Simulation summary

With vdW-DF2, we obtain for orthorhombic Ra$_{4}$TeSH$_{4}$ (#65) a transverse speed of sound in a polycrystal of 1.388 km/s and an elastic Debye temperature of 149.8 K. With MACE-MPA-0 (machine-learned potential), we obtain for Mg2Cd2S3Se (Pmmm) a transverse speed of sound in a polycrystal of 2.807 km/s and an elastic Debye temperature of 341.6 K. Calculations on cubic Y$_{6}$PbGeC$_{2}$ (#225) with DFT-PBEsol yield a transverse speed of sound in a polycrystal of 3.230 km/s and an elastic Debye temperature of 377.4 K. With DFT-PBEsol, we obtain for rhombohedral Fe$_{3}$SnGe (#166) a transverse speed of sound in a polycrystal of 2.950 km/s and an elastic Debye temperature of 401.6 K. Calculations on Ta3MoIr8Co4 (Cm) with MACE-MPA-0 (machine-learned potential) yield a transverse speed of sound in a polycrystal of 2.868 km/s and an elastic Debye temperature of 394.8 K. Calculations on orthorhombic Fe$_{2}$Co$_{2}$SiGe (#31) with PET-OMat-S (machine-learned potential) yield a transverse speed of sound in a polycrystal of 2.845 km/s and an elastic Debye temperature of 422.0 K. With EAM (force field), we obtain for orthorhombic MgPt$_{4}$NiPd$_{3}$ (#42) a transverse speed of sound in a polycrystal of 1.923 km/s and an elastic Debye temperature of 262.8 K. With DFT (r2SCAN), we obtain for rhombohedral NaAg$_{3}$ZrSeS$_{3}$ (#160) a transverse speed of sound in a polycrystal of 1.688 km/s and an elastic Debye temperature of 190.6 K. Calculations on orthorhombic HfNb$_{2}$Pd$_{15}$Si$_{3}$ (#65) with PET-OMAD-S (machine-learned potential) yield a transverse speed of sound in a polycrystal of 2.626 km/s and an elastic Debye temperature of 354.8 K. Calculations on monoclinic TaNbO$_{5}$ (#8) with DFT (r2SCAN) (remark: doubtful: it relaxed to a cell whose proportions differ from the given one's by over 8%) yield a transverse speed of sound in a polycrystal of 2.241 km/s and an elastic Debye temperature of 289.2 K. With GAM, we obtain for CdHgZn2Te3Se (Pm) a transverse speed of sound in a polycrystal of 1.653 km/s and an elastic Debye temperature of 170.6 K. Calculations on orthorhombic ordered Hg$_{0.2}$Zn$_{0.8}$Te (#44) with DFT-PBEsol yield a transverse speed of sound in a polycrystal of 1.858 km/s and an elastic Debye temperature of 201.0 K. With MACE-MPA-0 (machine-learned potential), we obtain for cubic V$_{12}$IrRh$_{3}$ (#202) a transverse speed of sound in a polycrystal of 3.148 km/s and an elastic Debye temperature of 441.6 K. With hybrid DFT (HSE06), we obtain for monoclinic MgZnGaPN$_{4}$ (#7) a transverse speed of sound in a polycrystal of 4.631 km/s and an elastic Debye temperature of 694.2 K. Calculations on Sr3LaAg2Zn2 (Cm) with DFT (r2SCAN) yield a transverse speed of sound in a polycrystal of 1.352 km/s and an elastic Debye temperature of 145.2 K. With PET-OMat-S (machine-learned potential), we obtain for Pd2FePt3Co2Ni2 (I4mm) a transverse speed of sound in a polycrystal of 2.317 km/s and an elastic Debye temperature of 325.6 K. With hybrid DFT (HSE06), we obtain for monoclinic Nb$_{2}$Zr$_{2}$B$_{3}$ (#12) a transverse speed of sound in a polycrystal of 4.182 km/s and an elastic Debye temperature of 562.1 K. Calculations on Nb5VIrAu (Pmm2) with DFT (r2SCAN) yield a transverse speed of sound in a polycrystal of 2.855 km/s and an elastic Debye temperature of 371.1 K. With MACE-MPA-0 (machine-learned potential), we obtain for Ti8Co3Ni (C2/m) a transverse speed of sound in a polycrystal of 2.863 km/s and an elastic Debye temperature of 393.5 K. Calculations on S2SeTeZn4 (Cm) with PET-OMat-S (machine-learned potential) yield a transverse speed of sound in a polycrystal of 2.403 km/s and an elastic Debye temperature of 279.5 K. Calculations on Ca2MgInO (P4/mmm) with SevenNet-0 (machine-learned potential) (remark: doubtful: it relaxed to a cell whose proportions differ from the given one's by over 8%) yield a transverse speed of sound in a polycrystal of 2.966 km/s and an elastic Debye temperature of 356.4 K. With MACE-MPA-0 (machine-learned potential), we obtain for AlGa2InO6 (P3_1) a transverse speed of sound in a polycrystal of 2.507 km/s and an elastic Debye temperature of 339.2 K. With PET-OMAD-S (machine-learned potential), we obtain for orthorhombic TaNbVGe$_{2}$ (#26) a transverse speed of sound in a polycrystal of 2.879 km/s and an elastic Debye temperature of 384.0 K. With MACE-MPA-0 (machine-learned potential), we obtain for monoclinic Mg$_{2}$Cd$_{2}$TeSe$_{3}$ (#5) a transverse speed of sound in a polycrystal of 1.827 km/s and an elastic Debye temperature of 196.0 K.